{"compound": "δ-titanium hydride", "system": "+2.4% uniaxial deformation along [111], cell otherwise fixed", "method": "PET-MAD-S 1.6 (machine-learned potential)", "energy difference ΔE with respect to the unstrained lattice [meV/atom]": 2.240, "axial stress under uniaxial loading (tensile positive) [GPa]": 4.165}